Computed values

We ran rVV10 on Hf3S4Te2 [C2/m] (+2% biaxial strain in the (100) plane) and found that its volume is 27.4 Å³/atom. When NbRu₅Si₄ [P4/mmm] is calculated with HSE06 hybrid DFT, the bulk modulus is 285 GPa.